First-principles data

Task: estimate the rev-vdW-DF2 result for RuH(PF2)(a) → RuH(a) + PF2(a) on the ruthenium (0001) surface.
Answer: d(Ru–P) at the transition state for the bond being cleaved 3.23 Å, TS imaginary mode frequency with a frozen slab (absolute value) 110 cm-1, net Bader charge on the adsorbate in the activated complex -0.31 e and ZPE difference between transition state and initial state -0.06 eV